First-principles data

1. amorphous SrTiO$_3$ network, reaction Sr-O + NH3 → Sr-NH2 + H-O of one molecule with one Sr-O bond, at one 2.79 Å bond picked as typical, with the attacked Sr bonded to 8 O, and the leaving O to 3 Ti and 2 Sr at angles of 75°, 83°, 88° and 161° to the bond: r²SCAN+rVV10 (remark: this method missed its lab check on reaction energies; a learned potential made the glass; other bonds change too; the search is unsure in glasses with a metal; the attacked bond doesn't fully break) Gibbs energy of reaction Δ$_r$G (25 °C, all partial pressures 1 bar) 1.80 eV, Gibbs energy of reaction Δ$_r$G (400 °C, all partial pressures 1 bar) 2.46 eV, Gibbs energy of reaction Δ$_r$G (900 °C, all partial pressures 1 bar) 3.30 eV